DFT results

HSE12s+SOC predicts that HfSi2Ge3N8 (space group C2/m) (remark: doubtful: it includes the strain energy of another functional's geometry) has an energy of mixing from Si3Ge3N8 and Hf3Ge3N8 in the R-3m structure of 120.7 meV/atom.